Calculated properties

formula & system & functional & remark & result \\
\hline
CH2CHCH adsorbed on (110)-oriented, Al/Ir-terminated IrAl after prior adsorption of 5.9 AlCl per nm² & 1.02 nm² of surface per periodic cell & optB88-vdW//rev-vdW-DF2 & the same calculation in rev-vdW-DF2 missed its lab check on clean surfaces; the layer rearranges into a higher form than its reference, and a lower one may exist & formation energy with CH4(g) and H2(g) as reference states 3.94 eV; change in E_ads with respect to the pristine surface (positive = less strongly bound) 1.09 eV \\
CH2CH2OH on PF3-precovered Rh(111) (3.0 PF3/nm²) & 1.01 nm² of surface per periodic cell & RPBE//rev-vdW-DF2 & the same calculation in rev-vdW-DF2 missed its lab check on clean surfaces & energy of formation from CH4(g), H2O(g) and H2(g) 2.72 eV; change in E_ads with respect to the pristine surface (positive = less strongly bound) 0.09 eV \\